First-principles data

r²SCAN+rVV10 predicts that amorphous Ge0.07Sb0.54Te0.25Se0.14 (remark: a learned potential made the glass) has a harmonic heat capacity at 100 K of 0.178 J/g·K, a harmonic heat capacity at 150 K of 0.198 J/g·K, a harmonic heat capacity at 200 K of 0.207 J/g·K, a harmonic heat capacity at 250 K of 0.211 J/g·K, a harmonic heat capacity at room temperature of 0.214 J/g·K and a harmonic heat capacity at 400 K of 0.216 J/g·K.
r²SCAN+rVV10 gives amorphous In83Si17 oxide (remark: a learned potential made the glass) a harmonic heat capacity at 100 K of 0.174 J/g·K, a harmonic heat capacity at 150 K of 0.251 J/g·K, a harmonic heat capacity at 200 K of 0.311 J/g·K, a harmonic heat capacity at 250 K of 0.355 J/g·K, a harmonic heat capacity at room temperature of 0.388 J/g·K and a harmonic heat capacity at 400 K of 0.431 J/g·K.